Carbon-site iron (Fe_C) in β-silicon carbide (defect charge +1, 1 unpaired spin, Fe shifted off its lattice site, akin to an interstitial-vacancy complex) was studied in PBEsol (partly with r2SCAN force constants) + T-matrix (remark: not checked against measurements; the defect's scattering is probably a little low; a weak resonance can come from the cell's size; leaves out scattering by the defect's spin or reorientation; from a small supercell, whose images affect the defect strongly; rough, as it relaxed to another structure than r2SCAN's; that move may be an artifact of one k-point; sensitive to a small gap between the defect's levels), where its resonant phonon-scattering frequency equals 3.8 THz.